Computed values

Task: estimate the BLYP+D3(BJ) result for Mg2TeSe (space group P4/mmm).
Answer: alloy formation enthalpy from the Fm-3m parent compounds MgSe and MgTe 56.20 meV/atom